Compound	Space group	Functional	Remark	Maximum zone-center phonon frequency (no LO-TO splitting) [cm⁻¹]
MoTa2W5	Pm	EAM (force field)	without LO-TO splitting	236
hexagonal SiHBr3	P63, no. 173	HSE06+D3	without LO-TO splitting	2310
tetragonal Sr2ZnAg4Ga3	P-4m2, no. 115	PET-OMAD-S (machine-learned potential)	without LO-TO splitting	184
cubic Cu7Pb	Fm-3m, no. 225	SevenNet-0 (machine-learned potential)	without LO-TO splitting	211
hexagonal PdCu6Ge	P-6m2, no. 187	SevenNet-l3i5 (machine-learned potential)	without LO-TO splitting	241
orthorhombic Ca3InNSb2	Immm, no. 71	MACE-MPA-0 (machine-learned potential)	without LO-TO splitting	382
triclinic C24H18N6	P-1, no. 2	vdW-DF3-opt1	without LO-TO splitting	3118
tetragonal Ta3MoO8	I4/mmm, no. 139	SevenNet-l3i5 (machine-learned potential)	without LO-TO splitting	534